DFT results

Calculations on beryllium on the silicon site in η-Fe5Si3 (1 in 12) with MACE-MPA-0 (machine-learned potential) yield a substitutional energy of 0.8 eV.
Calculations on GaHf2C (R3m, no. 160) with r2SCAN yield a density of states within about 0.4 eV of the Fermi energy of 0.291 states/eV per atom.
With HSE06, we obtain for the (001) facet of MgNaRbO2 (C2/c, no. 15) (6.9 Å film) a calculated smallest direct gap of 2.793 eV.
Calculations on the (100) surface of In4AlP2Sb3 (C2) (14.6 Å film) with PBEsol+D3 (remark: doubtful: it includes the strain energy of another functional's geometry) yield an E_surf of 0.9 J/m².
Calculations on the (110) facet of MnRbFrF6 (F-43m, no. 216) (12.5 Å film) with PBEsol yield an E_surf of 0.1 J/m².
Calculations on AgV4Te8 (F-43m, no. 216) with r2SCAN yield a net magnetization of 0.5 μ_B/atom.
With r2SCAN, we obtain for neutral antisite gallium on the magnesium sublattice in GaIr2Mg2 (P4/mbm, no. 127) (40-atom cell, from the pure elements) a defect formation enthalpy ΔHf of 0.5 eV.
Calculations on iron on the cobalt site (4-fold site) in Co6MgAsP3 (P-6m2, no. 187) (1 in 18) with rev-vdW-DF2 (remark: doubtful: it includes the strain energy of another functional's geometry) yield a substitutional energy of 0.2 eV.
With WC, we obtain for the (110) facet of calcium metavanadate (C2/c, no. 15) (14.0 Å film) an E_vac − E_VBM of 6.6 eV.
With HSE06, we obtain for the (001) surface of Ti6CrGa5 (Immm) (18.0 Å film) (remark: doubtful: it includes the strain energy of another functional's geometry) an E_surf of 1.8 J/m².
Calculations on the (100) surface of Pd2Al (Pnma) (8.1 Å film) with PET-OMat-S (machine-learned potential) yield an E_surf of 1.5 J/m².
With MACE-MPA-0 (machine-learned potential), we obtain for Co5Ti (Cmmm, no. 65) an incompressibility of 171 GPa.